First-principles data

1. GeSb2Te4 (space group R-3m), Mg substituting for Sb, 1 in 8: r²SCAN DOS near E_F (about ±0.4 eV) 0.359 states/eV per atom
2. NbW2MoS8 (space group P-6m2), Sb_{S} (site 4 of 4), 12.5% Sb doping: r²SCAN+D3(BJ) (remark: doubtful) DOS near E_F (about ±0.4 eV) 0.110 states/eV per atom
3. IrNiSi4 (space group C2/m): DFT-LDA DOS near E_F (about ±0.4 eV) 0.244 states/eV per atom
4. HfTiC (space group R3m), P_{C}, 25% P doping, +0.5% biaxial strain in the (0001) plane: GGA-PBE DOS near E_F (about ±0.4 eV) 0.663 states/eV per atom